DFT results

Task: estimate the r²SCAN+rVV10 result for Tl3Y2ScS6 [C2/m].
Answer: ΔH_f -1.69 eV/atom

Q: What does r²SCAN+rVV10 give for La6Ge3SeS2 [C2/m]?
A: The ΔH_f is -1.70 eV/atom.

Task: estimate the DFT (r2SCAN) result for Ca12AuZn6 [Im-3].
Answer: ΔH_f -0.19 eV/atom

Q: What does DFT (r2SCAN) give for Sc3PTe [P2_1/m]?
A: The ΔH_f is -1.24 eV/atom.